Computed values

Crystal & System & Functional & Remark & Result \\
\hline
gaseous Ru(NMe2)2⁻ & quartet, anion of: bis(dimethylamido)ruthenium & ωB97X-D3(BJ) & a ground state's spin is unsure & Hirshfeld charge on the Ru atom 0.01 e; Hirshfeld charge on each dimethylamido ligand -0.51 e; Hirshfeld spin population on the Ru atom 2.63; Hirshfeld spin population on each dimethylamido ligand 0.19 \\
gaseous RuHF & name: fluorohydridoruthenium & ωB97X-D3(BJ) & a ground state's spin is unsure & Hirshfeld charge on the Ru atom 0.53 e; Hirshfeld charge on the H atom -0.18 e; Hirshfeld charge on the F atom -0.35 e; Hirshfeld spin population on the Ru atom 3.71; Hirshfeld spin population on the H atom 0.07; Hirshfeld spin population on the F atom 0.22 \\
gaseous Ru(CO)(NH3) & name: ammine(carbonyl)ruthenium & ωB97X-D3(BJ) & - & Hirshfeld charge on the Ru atom 0.06 e; Hirshfeld charge on the carbonyl ligand -0.27 e; Hirshfeld charge on the ammine ligand 0.22 e; Hirshfeld spin population on the Ru atom 1.97; Hirshfeld spin population on the carbonyl ligand 0.00; Hirshfeld spin population on the ammine ligand 0.04 \\
gaseous RuI(CO)3⁺ & singlet, cation of: tricarbonyliodoruthenium & ωB97X-D3(BJ) & - & Hirshfeld charge on the Ru atom 0.48 e; Hirshfeld charge on the I atom 0.06 e; Hirshfeld charge on each carbonyl ligand 0.15 e \\
gaseous Ru(PhEt)(cod) & name: (1,5-cyclooctadiene)(ethylbenzene)ruthenium & ωB97X-D3(BJ) & - & Hirshfeld charge on the Ru atom 0.33 e; Hirshfeld charge on the ethylbenzene ligand 0.04 e; Hirshfeld charge on the 1,5-cyclooctadiene ligand -0.37 e \\
gaseous RuO2H⁺ & triplet, rearranged, cation of: hydridodioxoruthenium & ωB97X-D3(BJ) & - & Hirshfeld charge on the Ru atom 1.13 e; least positive Hirshfeld charge on one O atom -0.25 e; most positive Hirshfeld charge on one O atom -0.12 e; Hirshfeld charge on the H atom 0.24 e; Hirshfeld spin population on the Ru atom 1.50; lowest Hirshfeld spin population on one O atom 0.08 \\
gaseous Ru(CO)(CNMe)⁺ & doublet, cation of: carbonyl(methyl isocyanide)ruthenium & ωB97X-D3(BJ) & - & Hirshfeld charge on the Ru atom 0.63 e; Hirshfeld charge on the carbonyl ligand 0.07 e; Hirshfeld charge on the methyl isocyanide ligand 0.30 e; Hirshfeld spin population on the Ru atom 0.99; Hirshfeld spin population on the carbonyl ligand 0.00; Hirshfeld spin population on the methyl isocyanide ligand 0.01 \\
gaseous RuBr2(CO)3 & name: dibromotricarbonylruthenium & ωB97X-D3(BJ) & - & Hirshfeld charge on the Ru atom 0.36 e; Hirshfeld charge on each Br atom -0.26 e; least positive Hirshfeld charge on one carbonyl ligand 0.04 e; most positive Hirshfeld charge on one carbonyl ligand 0.06 e \\
gaseous RuCl2Br2⁺ & doublet, cation of: dibromodichlororuthenium & ωB97X-D3(BJ) & - & Hirshfeld charge on the Ru atom 0.57 e; Hirshfeld charge on each Cl atom 0.07 e; Hirshfeld charge on each Br atom 0.15 e; Hirshfeld spin population on the Ru atom 0.59; Hirshfeld spin population on each Cl atom 0.09; Hirshfeld spin population on each Br atom 0.11 \\
gaseous RuCl(CO)3 & name: tricarbonylchlororuthenium & ωB97X-D3(BJ) & - & Hirshfeld charge on the Ru atom 0.32 e; Hirshfeld charge on the Cl atom -0.35 e; least positive Hirshfeld charge on one carbonyl ligand -0.07 e; most positive Hirshfeld charge on one carbonyl ligand 0.05 e; Hirshfeld spin population on the Ru atom 0.98; Hirshfeld spin population on the Cl atom 0.00 \\
gaseous Ru(Me-amd)2⁺ & doublet, cation of: bis(N,N'-dimethylacetamidinato)ruthenium & ωB97X-D3(BJ) & a ground state's spin is unsure & Hirshfeld charge on the Ru atom 0.60 e; Hirshfeld charge on each N,N'-dimethylacetamidinato ligand 0.20 e; Hirshfeld spin population on the Ru atom 0.72; Hirshfeld spin population on each N,N'-dimethylacetamidinato ligand 0.14 \\
gaseous Ru(EtCp)Et⁺ & doublet, cation of: ethyl(ethylcyclopentadienyl)ruthenium & ωB97X-D3(BJ) & - & Hirshfeld charge on the Ru atom 0.52 e; Hirshfeld charge on the ethylcyclopentadienyl ligand 0.36 e; Hirshfeld charge on the ethyl ligand 0.13 e; Hirshfeld spin population on the Ru atom 0.79; Hirshfeld spin population on the ethylcyclopentadienyl ligand 0.10; Hirshfeld spin population on the ethyl ligand 0.10 \\